Calculated properties

- In2SbAs (space group P-4m2, No. 115), (1 0 0) surface plane, thickness t = 20.4 Å: r²SCAN+D3(BJ) ionization potential 4.79 eV